Computed values

r2SCAN+rVV10 run on Pca2_1 HfO2 (100) slab in vacuum (6 cation layers), 1 Be_Hf (top cation layer) + 1 V_O per 1×2 cell, cell area 51 Å², clean slab, polar axis ∥ [001] (remark: this method missed its lab check; the doped film is only metastable; the doped film is only metastable with the dopants in the middle; includes a rearrangement of a face with the dopants in the middle) finished: segregation energy per Be atom from the film center, negative if favored = -2.024 eV per Be
PBEsol on r2SCAN+rVV10 geometries run on polar Pca2_1 ZrO2(001) slab between the (111) faces of two rhodium electrodes shorted together, 8 cation layers thick, fcc Rh strained to match the film, abrupt interfaces, single domain, polarization referenced to cubic fluorite (remark: not checked against measurements) finished: E_z in the film (+z along the out-of-plane polarization) = 3.7 MV/cm
r2SCAN+rVV10 run on a shorted capacitor of wurtzite Al0.67Sc0.33N (0001) between Mo(110) electrodes, 8 cation planes thick, ordered alloy with zigzag chains of the rarer cation, bcc Mo strained to fit the film, single domain, with Ga in place of all the outermost cations at its top interface, polarized away from the top interface, at the interface that the polarization points toward (remark: not checked against measurements; an interface reacted) finished: areal density of N(film)–Mo(electrode) contacts = 1.2 per nm², d_min(N_film–Mo_electrode) = 2.61 Å, mean contact distance d(N_film–Mo_electrode) = 2.61 Å, areal density of Al(film)–Mo(electrode) contacts = 19.3 per nm², d_min(Al_film–Mo_electrode) = 2.74 Å, mean contact distance d(Al_film–Mo_electrode) = 3.00 Å
optB88-vdW//rev-vdW-DF2 run on dissociation of adsorbed MoO2Cl2 into adsorbed MoOCl2 and O on CO-precovered Mo(321) (7.2 CO per nm²), slab cell with a surface area of 1.11 nm² (remark: the same calculation in rev-vdW-DF2 missed its lab check on clean surfaces' barriers; the layer rearranges into a higher form than its reference, and a lower one may exist) finished: saddle-point energy with respect to the gaseous reactant = -4.07 eV, transition-state destabilisation relative to the clean surface, both energies referenced to the gas (positive = less stable) = 1.74 eV
r2SCAN+rVV10 run on isolated Al2O3(100) slab of 6 cation layers built from the θ phase (C2/m), indexed on a 11.8 × 2.9 × 5.6 Å cell, 2×1 supercell, 1 O per face each replaced by 2 Cl, per 33 Å² cell (remark: not checked against measurements) finished: average bond length of surface Cl bonded to 1 cation = 2.15 Å, average Bader charge of surface Cl bonded to 1 cation = -0.80 e, avg. bond length of surface Cl (CN = 3) = 2.46 Å, average q_Bader of surface Cl bound to 3 cations = -0.83 e, avg. bond length of surface O (CN = 3) = 1.81 Å, average q_Bader of surface O bound to 3 cations = -1.66 e
HSE06-D3(BJ)//r2SCAN+rVV10 run on m-HfO2(-111) carrying 2.3 terminal OH/nm², 2.3 bridging OH/nm² and 2.3 H2O/nm², reaction O-H* + InMe3 → O-InMe2* + CH4 (first ligand exchange), in-plane supercell area 1.31 nm² (remark: r2SCAN+rVV10 missed its lab check on barriers; other bonds change too) finished: surface reaction barrier from the adsorbed reactant, E_act = 0.68 eV, overall reaction barrier, maximum energy rise from any state to a subsequent state, including product desorption = 0.68 eV
LAK on r2SCAN geometries run on amorphous oxide with a metal composition of In:Ga:Zn = 10:1:1, O atom (bonded to 3 In at 2.04 to 2.11 Å), defect-free quenched configuration #5 (remark: such values missed their lab check; a learned potential made the glass) finished: ¹⁷O quadrupolar coupling constant C_Q = -3.41 MHz
ωB97M-V/C-PCM//B3LYP-D4 run on SiF3–OSi(OSiH3)3 + H2O (aqueous Si–O cleavage assisted by H3PO4, SiO2 cluster model), associative pathway, 3 additional explicit waters, etchant concentration 1 mol/L (remark: this method missed its lab check; the change with temperature is unreliable) finished: per-bond log10 TST rate (rate in s⁻¹) for 1 M etchant at T = 80 °C = 5.2, per-bond log10 TST rate (rate in s⁻¹) for 1 M etchant at T = 160 °C = 4.6